At the r2SCAN meta-GGA level, Zr4ZnCd (space group P4/nmm) (remark: doubtful: it includes the strain energy of another functional's geometry) shows an enthalpy of formation of -0.15 eV/atom.

At the MACE-MPA-0 (machine-learned potential) level, Ge3Sc2Se2Te4 (space group R3m, rhombohedral) (remark: doubtful: it includes the strain energy of another functional's geometry) shows an enthalpy of formation of -0.60 eV/atom.

At the PET-OMat-S+D3(BJ) (machine-learned potential) level, ZrSn2S4Se2 (space group Cm, monoclinic) shows an enthalpy of formation of -0.81 eV/atom.

At the HSE06 hybrid DFT level, Y2AsSb (space group R-3m) (remark: doubtful: it includes the strain energy of another functional's geometry) shows an enthalpy of formation of -1.59 eV/atom.

According to r2SCAN meta-GGA, Cs4AuI2Cl (space group P-1) has an enthalpy of formation of -1.56 eV/atom.

At the r²SCAN+rVV10 level, TiTaSe4 (space group C2/m, monoclinic) shows an enthalpy of formation of -1.12 eV/atom.

According to GGA-PBEsol, AlGa3Sb2As2 (space group R3m, rhombohedral) has an enthalpy of formation of -0.20 eV/atom.

At the r2SCAN meta-GGA level, NaTlZn2P2 (space group P-3m1) shows an enthalpy of formation of -0.35 eV/atom.

According to HSE06 hybrid DFT, U2PtC2 (space group I4/mmm, tetragonal) (remark: doubtful) has an enthalpy of formation of -0.72 eV/atom.

At the rev-vdW-DF2 level, MgY2Te4 (space group R-3m, rhombohedral) shows an enthalpy of formation of -1.23 eV/atom.

According to r²SCAN+rVV10, Co2AuCuSn4 (space group P-3m1, trigonal) has an enthalpy of formation of -0.01 eV/atom.

At the GGA-PBEsol level, Ta5VPt2 (space group P-4m2, tetragonal) (spins ferromagnetic) shows an enthalpy of formation of -0.41 eV/atom.

According to PET-MAD-S 1.6+D3(BJ) (machine-learned potential), La2S2HF (space group Ama2, orthorhombic) has an enthalpy of formation of -2.71 eV/atom.

At the PET-OMAD-S (machine-learned potential) level, SnGeSi4 (space group Cm) shows an enthalpy of formation of 0.06 eV/atom.

At the rev-vdW-DF2 level, Sn3TiTe8 (space group C2/m, monoclinic) shows an enthalpy of formation of -0.25 eV/atom.

At the GGA-PBEsol level, Ca2CoZnO6 (space group C2/m, monoclinic) shows an enthalpy of formation of -1.77 eV/atom.

According to MS1, TaNb2MoS8 (space group P-6m2, hexagonal) (remark: doubtful: it includes the strain energy of another functional's geometry) has an enthalpy of formation of -0.96 eV/atom.

At the DFT-LDA level, ordered Ge0.375Sn0.625 (space group Fmm2, orthorhombic) (remark: doubtful: it includes the strain energy of another functional's geometry) shows an enthalpy of formation of 0.04 eV/atom.

At the LAK level, Na2LiAu3C6 (space group R32, rhombohedral) shows an enthalpy of formation of 0.05 eV/atom.

According to GGA-PBEsol, CaZn (space group Pm-3m, cubic) has an enthalpy of formation of -0.20 eV/atom.

At the WC level, In2Ga3As2Sb3 (space group R3m) (remark: doubtful: it includes the strain energy of another functional's geometry) shows an enthalpy of formation of -0.13 eV/atom.

At the r2SCAN meta-GGA level, In4BN2As3 (space group R3m, rhombohedral) shows an enthalpy of formation of -0.01 eV/atom.

At the PET-OMat-S (machine-learned potential) level, TiTa2Cu (space group P4mm, tetragonal) shows an enthalpy of formation of 0.04 eV/atom.

At the GGA-PBEsol level, InGaAlSb3 (space group Cm, monoclinic) shows an enthalpy of formation of -0.10 eV/atom.